crystal & symmetry & case & method & phonon-limited resistivity at 77 K by Ziman's formula in r2SCAN, with any correction for spin-orbit coupling [μΩ cm] \\
\hline
TaGe2 & P6222 & - & the Boltzmann equation for a metal (r2SCAN, scaled by Ziman's formula, with PBEsol's spin-orbit correction) & 6.86 \\
BaZnSnAs & No. 139 & spin-orbit: if heavy & the Boltzmann equation for a metal (r2SCAN, scaled by Ziman's formula, with PBEsol's spin-orbit correction) & 7.95 \\